{"compound": "cubic ordered Cd0.75Zn0.25S", "space_group": "P-43m", "method": "PBEsol+U", "volume [Å^3/atom]": 23.4}
{"compound": "monoclinic C6Ge2SiSn3", "space_group": "Cm", "system": "substitutional boron impurity at the germanium site (B_Ge), substituted fraction x = 1/6", "method": "rSCAN", "remark": "doubtful: it includes the strain energy of another functional's geometry", "substitution energy E_sub [eV]": 2.06}